B2GP-PLYP-D3(BJ)//ωB97X-D3(BJ) gives the gas-phase dissociative ionization e⁻ + SiH(vinyl) → SiH + C2H3⁺ + 2 e⁻ (remark: not checked against measurements) a minimum energy thermochemically required for the reaction at 0 K of 12.17 eV.
r2SCAN-D4//ωB97X-D3(BJ) predicts that dissociative electron capture by gaseous TiCl3(NC4H8) to give TiCl2(NC4H8)⁻ and atomic chlorine (ligand: pyrrolidino) (remark: not checked against measurements) has a minimum energy thermochemically required for the reaction at 0 K of 3.37 eV.
PBE0-D3(BJ)//ωB97X-D3(BJ) gives the gas-phase dissociative ionization e⁻ + ZnMe2(NH3) → ZnMe2⁺ + NH3 + 2 e⁻ (remark: not checked against measurements) a minimum energy thermochemically required for the reaction at 0 K of 9.07 eV.
B2GP-PLYP-D3(BJ)//ωB97X-D3(BJ) gives dissociative electron capture by gaseous SnOBr2 to give SnBr2⁻ and atomic oxygen (remark: not checked against measurements) a minimum energy thermochemically required for the reaction at 0 K of 0.70 eV.
PBE0-D3(BJ)//ωB97X-D3(BJ) gives the gas-phase ion-pair formation e⁻ + SiPhF3 → SiPhF2⁺ + F⁻ + e⁻ (remark: not checked against measurements) a minimum energy thermochemically required for the reaction at 0 K of 10.63 eV.
r2SCAN-D4//ωB97X-D3(BJ) gives the gas-phase dissociative ionization e⁻ + Sc(MeCp)3 → Sc(MeCp)2 + MeCp⁺ + 2 e⁻ (remark: not checked against measurements; a ground state's spin is unsure) a minimum energy thermochemically required for the reaction at 0 K of 10.72 eV.
r2SCAN-D4//ωB97X-D3(BJ) predicts that dissociative electron attachment to gas-phase TiF3(NH3) yielding F⁻ and TiF2(NH3) (remark: not checked against measurements) has a minimum energy thermochemically required for the reaction at 0 K of 2.84 eV.
r2SCAN-D4//ωB97X-D3(BJ) gives dissociative electron capture by gaseous PF2Br to give PF2⁻ and atomic bromine (remark: not checked against measurements) a minimum energy thermochemically required for the reaction at 0 K of 2.44 eV.
r2SCAN-D4//ωB97X-D3(BJ) gives the gas-phase ion-pair formation e⁻ + MoOClBr → MoClBr⁺ + O⁻ + e⁻ (remark: not checked against measurements) a minimum energy thermochemically required for the reaction at 0 K of 13.68 eV.
B2GP-PLYP-D3(BJ)//ωB97X-D3(BJ) gives the electron-induced dipolar dissociation of gaseous C3H6 into H⁻ and CH3CCH2⁺ (parent molecule: propene) (remark: not checked against measurements) a minimum energy thermochemically required for the reaction at 0 K of 11.46 eV.
PBE0-D3(BJ)//ωB97X-D3(BJ) gives the gas-phase dissociative ionization e⁻ + AlMe(iBu) → AlMe⁺ + iBu + 2 e⁻ (remark: not checked against measurements) a minimum energy thermochemically required for the reaction at 0 K of 9.45 eV.
CCSD(T)//ωB97X-D3(BJ) predicts that the gas-phase dissociative ionization e⁻ + Si(OH)2(OEt) → Si(OH)2⁺ + OEt + 2 e⁻ (remark: not checked against measurements; a structure keeps a stray imaginary mode) has a minimum energy thermochemically required for the reaction at 0 K of 12.00 eV.